Crystal	Symmetry	Theory	Remark	Magnetic moment [μB/atom]
CuNi2O4	C2/c	HSE06 hybrid DFT	-	0.00
Ni2MoO6	Pbcn	r2SCAN+U	-	0.00
KFeS2	C2/c	r2SCAN meta-GGA	-	0.00
BaInAlSi	Cmcm	r2SCAN meta-GGA	-	0.00
ZnSc₂GeO₆	P1̄, triclinic	r2SCAN+U	-	0.00
spinel CdCr₂O₄	-	r2SCAN+U	-	0.86
Ba₄Os₃O₁₂	R3̄m, rhombohedral	r2SCAN meta-GGA	the magnetic order is undecided	0.00
Sb₃S₄	C2/m, monoclinic	r2SCAN+rVV10	-	0.00